Simulation summary

clean Ru(0001) surface, reaction Co(CO)3(NO) → Co(CO)2(NO)* + CO* at a full inhibitor layer of (dimethylamino)trimethylsilane (bound by SiMe3(NMe2) → SiC5H14N* + ½ H2; 1.9 per nm²), A = 1.57 nm², P = 10 Pa by transition-state theory on optB88-vdW//r²SCAN+rVV10 (remark: not checked against measurements; from a constrained structure, not a true saddle; the inhibitors move aside, over an unknown barrier; the top may be a constrained point on the way into the layer; with estimated vibrations) → log10 of the net rate per site in s⁻¹, ignoring competing reactions (150 °C) -1.8, log10 of the net rate per site in s⁻¹, ignoring competing reactions (250 °C) -1.9, log10 of the net rate per site in s⁻¹, ignoring competing reactions (350 °C) -1.9
O-precovered W(110) (θ = 0.5 ML, threefold hollows, 2×1 structure), reaction MoOCl4 → MoOCl3* + Cl*, A = 1.13 nm², P = 10 Pa by transition-state theory on optB88-vdW//r²SCAN+rVV10 (remark: r2SCAN+rVV10 missed its lab check on sticking probabilities; a structure isn't fully relaxed; includes a rearrangement of the surface; with estimated vibrations) → log10 of the net rate per site in s⁻¹, ignoring competing reactions (150 °C) 4.2, log10 of the net rate per site in s⁻¹, ignoring competing reactions (250 °C) 4.2, log10 of the net rate per site in s⁻¹, ignoring competing reactions (350 °C) 4.1, log10 of the net rate per site in s⁻¹, ignoring competing reactions (450 °C) 4.1
amorphous HfO2 with 6.7 OH/nm², reaction O-H* + HfCpCl3 → O-Hf(C5H5)Cl2* + HCl (HfCpCl3 = trichloro(cyclopentadienyl)hafnium) at a full inhibitor layer of butanethiol (bound by BuSH + OH* → C4H9S* + H2O; 3.3 per nm²), less one molecule per cell,, A = 1.19 nm², P = 10 Pa by transition-state theory on r²SCAN+rVV10 (remark: not checked against measurements; one patch of a glass that a learned potential made; with estimated vibrations) → log10 of the net rate per site in s⁻¹, ignoring competing reactions (150 °C) 2.4, log10 of the net rate per site in s⁻¹, ignoring competing reactions (250 °C) 3.9, log10 of the net rate per site in s⁻¹, ignoring competing reactions (350 °C) 3.6
clean (100)-oriented TiN surface, reaction Ru(EtCp)(NC4H4) → Ru(NC4H4)* + EtCp* (Ru(EtCp)(NC4H4) = (ethylcyclopentadienyl)(pyrrolyl)ruthenium), A = 1.16 nm², P = 10 Pa by transition-state theory on optB88-vdW//r²SCAN+rVV10 (remark: r2SCAN+rVV10 missed its lab check on sticking probabilities; a lower, reacted state exists; crowded by its periodic images; the product can fall back, so it assumes a further step that takes 1 s; with estimated vibrations) → log10 of the net rate per site in s⁻¹, ignoring competing reactions (150 °C) -15.3, log10 of the net rate per site in s⁻¹, ignoring competing reactions (250 °C) -9.8, log10 of the net rate per site in s⁻¹, ignoring competing reactions (350 °C) -7.0, log10 of the net rate per site in s⁻¹, ignoring competing reactions (450 °C) -5.9
amorphous SiO2 with 4.1 OH/nm², reaction O-[C3H9Si]* + Cu(dmap)2 → O-Cu(dmap)* + [C3H9Si]dmap (Cu(dmap)2 = bis(1-dimethylamino-2-propoxo)copper) at a full inhibitor layer of (dimethylamino)trimethylsilane (bound by SiMe3(NMe2) + H* → SiC3H9* + C2H7N; 2.8 per nm²), less one molecule per cell,, A = 1.45 nm², P = 10 Pa by transition-state theory on HSE06-D3(BJ)//r²SCAN+rVV10 (remark: not checked against measurements; an unconfirmed saddle; one patch of a glass that a learned potential made; the slab has a lower form; with estimated vibrations) → log10 of the net rate per site in s⁻¹, ignoring competing reactions (150 °C) -17.1, log10 of the net rate per site in s⁻¹, ignoring competing reactions (250 °C) -14.5, log10 of the net rate per site in s⁻¹, ignoring competing reactions (350 °C) -12.7
clean Mo(110) surface, reaction [C6H5N]H* + Si(NCO)4 → [C6H5N]Si(NCO)3* + HNCO at a full inhibitor layer of aniline (bound by aniline → C6H6N* + ½ H2; 2.6 per nm²), A = 1.54 nm², P = 10 Pa by transition-state theory on rev-vdW-DF2//r²SCAN+rVV10 (remark: not checked against measurements; a higher saddle may lie on the way; no saddle was found; the products lie above the transition state; with estimated vibrations) → log10 of the net rate per site in s⁻¹, ignoring competing reactions (150 °C) -10.4, log10 of the net rate per site in s⁻¹, ignoring competing reactions (250 °C) -9.6, log10 of the net rate per site in s⁻¹, ignoring competing reactions (350 °C) -9.0
clean Cu(111) surface, reaction [C8H17S]* + Ru(tmm)(CO)3 → [C8H17S]Ru(tmm)(CO)2* + CO (Ru(tmm)(CO)3 = tricarbonyl(trimethylenemethane)ruthenium) at a full inhibitor layer of 1-octanethiol (bound by OctSH → C8H17S* + ½ H2; 6.1 per nm²), A = 1.48 nm², P = 10 Pa by transition-state theory on optB88-vdW//r²SCAN+rVV10 (remark: not checked against measurements; from a constrained structure, not a true saddle; the final products' energy is unknown; with estimated vibrations) → log10 of the net rate per site in s⁻¹, ignoring competing reactions (150 °C) -108.6, log10 of the net rate per site in s⁻¹, ignoring competing reactions (250 °C) -88.1, log10 of the net rate per site in s⁻¹, ignoring competing reactions (350 °C) -74.1
clean Co(0001) surface, reaction C5H14NSi* → CH3* + C4H11NSi* at a full inhibitor layer of (dimethylamino)trimethylsilane (bound by SiMe3(NMe2) → SiC5H14N* + ½ H2; 2.0 per nm²), 1.47 nm² surface unit cell by transition-state theory on optB88-vdW//r²SCAN+rVV10 (remark: r2SCAN+rVV10 missed its lab check on layers' densities and losses; faster ways of decomposing weren't searched; the product can fall back, so it assumes a further step that takes 1 s; the products may lie far above their lowest places; with estimated vibrations) → log10 of the net rate per site in s⁻¹, ignoring competing reactions (150 °C) -3.3, log10 of the net rate per site in s⁻¹, ignoring competing reactions (250 °C) -2.9, log10 of the net rate per site in s⁻¹, ignoring competing reactions (350 °C) -2.6, log10 of the net rate per site in s⁻¹, ignoring competing reactions (450 °C) -2.4